compound	case	method	remark	ΔE$_B$(Al 2p3/2) relative to the substrate line [eV]
Al$_2$O$_3$(0001) (α phase, clean surface)	surface Al atom (bonded to 3 O, and to Cl of the adsorbate; 0.4 Å above the adsorbate-free surface's top heavy atom; one of 3 alike) beside reacted NbCl5 (split into Cl4Nb (on Al and O) and Cl (on Al)), coverage 0.73 per nm²	HSE06 ΔSCF on r2SCAN+rVV10 geometries	its lab check passed, but had no case like this; other products may be lower	0.40